## monoclinic Mg$_6$IrRh$_2$Cu$_3$ (C2/m), P = 12 GPa
LDA results
calculated band gap: 0.0 eV

## tetragonal Ba$_2$MgS$_2$Br$_2$ (I4/mmm)
PET-OMat-S (machine-learned potential) results
elastic stiffness coefficient c$_{44}$: 10.99 GPa
Poisson's ratio (Voigt–Reuss–Hill average): 0.286
isotropic aggregate V$_P$: 3.746 km/s
transverse elastic wave velocity in the polycrystal: 2.051 km/s
elastic Debye temperature θ$_D$: 219.0 K

## monoclinic AlGaTeSe$_2$ (Cm)
HSE06+D3(BJ) results
calculated band gap: 0.9 eV

## ZrPdAg2 (I4/mmm)
SevenNet-l3i5 (machine-learned potential) results
remark: without LO-TO splitting
highest-frequency Γ mode without LO–TO splitting: 179 1/cm